Simulation summary

Formula, Symmetry, Case, Theory, Remark, Work function φ [eV]
orthorhombic iron diantimonide (FeSb2), Pnnm, "(001) surface plane, thickness t = 6.2 Å", PBEsol, doubtful, 4.32
Mg2LaPd2, I4/mmm, "(100) surface, 6.2 Å film", HSE06, -, 3.58